Simulation summary

At the ωB97X-D3(BJ) level, the reaction IrCl(CO)₃(g) + SiH₂Cl₂(g) → Ir(SiHCl₂)(CO)₃(g) + HCl(g) shows a length of the newly formed Ir–Si bond in the first product of 2.41 Å, a Mayer bond order of the new Ir-Si bond in the first product of 0.74, a q_Hirshfeld(Ir) in product 1 of -0.10 e, a length of the new hydrogen–chlorine bond in the second reaction product of 1.28 Å and a Mayer bond order of the second product's new hydrogen–chlorine bond of 0.99.